| formula | case | functional | remark | ⁷¹Ga quadrupolar coupling constant C_Q [MHz] |
|---|---|---|---|---|
| amorphous phase of InGaZnO4 (270 K/ps quench) | Ga atom (bonded to 4 O; 3.41 Å from the defect) at an O vacancy (charge 0; the missing O was bonded to 1 In, 1 Ga and 2 Zn; nearest metals Ga at 1.5 Å, Zn at 1.8 Å, In at 2.3 Å, Zn at 2.6 Å and Ga at 3.4 Å) | HSE06 on r²SCAN geometries | such values missed their lab check; a learned potential made the glass; the structure isn't a minimum in HSE06; includes a lasting rearrangement of the glass | 21.7 |